| compound | space group | functional | remark | mixing energy relative to GaSnTe and AlSnTe in the R-3m structure [meV per atom] |
|---|---|---|---|---|
| AlGa3Sn4Te4 | Pm | HSE06+D3(BJ) | - | -1.101 |
| Al3GaSn4Te4 | Pm | LDA | doubtful: it includes the strain energy of another functional's geometry | -1.330 |